Simulation summary

| Compound | Case | Theory | Remark | Result |
|---|---|---|---|---|
| clean monoclinic HfO2(001) slab | O atom (in OH; bonded to H, and to 2 Hf of the surface) of reacted acetic acid (split into C2H3O (on Hf and O) and OH (on Hf)), coverage 0.95 per nm² | PBEsol ΔSCF on r2SCAN+rVV10 geometries | its lab check passed, but had no case like this; the surface is metastable, as it has a lower form; other products may be lower | BE(O 1s) relative to E_vac of the surface prior to adsorption (single-line experimental calibration) 537.19 eV; O 1s binding energy shift relative to the substrate peak 1.01 eV |
| TiN(111) with a complete O monolayer at the would-be N positions and 1/3 ML of H bound to O | surface O atom (bonded to 3 Ti, and to Hf of the adsorbate; 0.1 Å above the adsorbate-free surface's top heavy atom) beside intact adsorbed HfCl4, coverage 1.08 per nm² | r2SCAN ΔSCF on r2SCAN+rVV10 geometries | its lab check passed, but had no case like this; an idealized termination | O 1s XPS peak position on a Fermi-referenced binding-energy scale calibrated with one measured line 531.43 eV |
| α-quartz SiO2(10-10) with 7.6 vicinal silanols per nm² | surface O atom (bonded to Si, and to Si of the adsorbate; accepting an H bond from O; 0.2 Å below the adsorbate-free surface's top heavy atom) beside the adsorbed product of the step O-H* + SiMe3(NMe2) → O-SiMe3* + HNMe2, coverage 0.76 per nm² | r2SCAN ΔSCF on r2SCAN+rVV10 geometries | its lab check passed, but had no case like this; the product may have lower forms | BE(O 1s) relative to E_vac of the surface prior to adsorption (single-line experimental calibration) 537.79 eV; O 1s binding energy shift relative to the substrate peak -0.33 eV; initial-state contribution to the substrate-referenced oxygen 1s binding-energy shift -0.13 eV; ΔBE_final(O 1s) vs. substrate peak -0.20 eV |
| (0001) face of wurtzite-structure ZnO after hydroxylation, carrying 5.6 OH bridges per nm² | surface O atom (bonded to H and Zn, and to W of the adsorbate; 0.8 Å above the adsorbate-free surface's top heavy atom) beside the adsorbed product of the step O-H* + WF6 → O-WF5* + HF, coverage 0.92 per nm² | r2SCAN ΔSCF on r2SCAN+rVV10 geometries | its lab check passed, but had no case like this; the slab has an unscreened polarization field; the slab's own field lowers the top's lines by roughly 0.2 eV against the substrate's; the product may have lower forms; less sure, as electrons probably drifted into a level that the hole pulls down | BE(O 1s) relative to E_vac of the surface prior to adsorption (single-line experimental calibration) 534.69 eV; O 1s binding energy shift relative to the substrate peak 1.41 eV |
| a-InGaZnO4 (6.9 OH/nm²) | surface O atom (bonded to H and 2 Zn, and to Al of the adsorbate; donating an H bond to O; 1.3 Å below the adsorbate-free surface's top heavy atom) beside reacted AlEt3 (split into C4H10Al (on O) and C2H5 (on Ga)), coverage 0.86 per nm² | HSE06 ΔSCF on r2SCAN+rVV10 geometries | its lab check passed, but had no case like this; one small patch, and a learned potential made the glass; the surface is metastable, as it has a lower form; other products may be lower | BE(O 1s) relative to E_vac of the surface prior to adsorption (single-line experimental calibration) 536.74 eV; O 1s binding energy shift relative to the substrate peak 2.21 eV |
| monoclinic HfO2(010) between TiN(001) electrodes with 7.5 more O per nm² | O atom (bonded to 1 Ti at 1.93 Å and 2 Hf at 2.04 to 2.08 Å; 2.1 Å into the monoclinic HfO2(010) from the electrode's outer plane) in a stack | r2SCAN ΔSCF | atoms' shifts narrowly missed their lab check; one small model of the interface; the oxide's binding energies are probably too high | Fermi-level-referenced O 1s binding energy (calibrated with one measured line) 529.95 eV |
| clean α-Al2O3(0001) surface | surface O atom (bonded to 5 Al; 4.4 Å below the adsorbate-free surface's top heavy atom; one of 3 alike) beside reacted SiH2I2 (split into SiH (on O), H (on Al) and 2 × I (on Al)), coverage 0.73 per nm² | PBEsol ΔSCF on r2SCAN+rVV10 geometries | its lab check passed, but had no case like this; other products may be lower | BE(O 1s) relative to E_vac of the surface prior to adsorption (single-line experimental calibration) 536.18 eV; O 1s binding energy shift relative to the substrate peak 0.72 eV |
| clean NiSi(010) slab (Miller indices referred to the Pnma cell with b shortest) | O atom (in O3Ru; bonded to Ru, and to 2 Ni of the surface) of reacted RuO4 (split into O3Ru (on Ni and Si) and O (on Si)), coverage 0.89 per nm² | r2SCAN ΔSCF on r2SCAN+rVV10 geometries | its lab check passed, but had no case like this; the thin slab distorts; the surface is metastable, as it has a lower form; other products may be lower | O 1s XPS peak position on a Fermi-referenced binding-energy scale calibrated with one measured line 529.65 eV |
| hydroxylated (-111) surface of monoclinic ZrO2 with 4.5 bridging OH groups per nm² | surface O atom (bonded to H and 3 Zr; donating an H bond to O; 1.3 Å below the adsorbate-free surface's top heavy atom) beside reacted tBuCOOH (split into C5H9O2 (on Zr) and H (on O)), coverage 0.75 per nm² | r2SCAN ΔSCF on r2SCAN+rVV10 geometries | its lab check passed, but had no case like this; other products may be lower | BE(O 1s) relative to E_vac of the surface prior to adsorption (single-line experimental calibration) 536.14 eV; O 1s binding energy shift relative to the substrate peak 1.48 eV; initial-state contribution to the substrate-referenced oxygen 1s binding-energy shift 0.60 eV; ΔBE_final(O 1s) vs. substrate peak 0.88 eV |
| bare Rh(111) | O atom (bonded to N) of intact adsorbed NO, coverage 1.01 per nm² | PBEsol ΔSCF on r2SCAN+rVV10 geometries | - | O 1s XPS peak position on a Fermi-referenced binding-energy scale calibrated with one measured line 530.84 eV |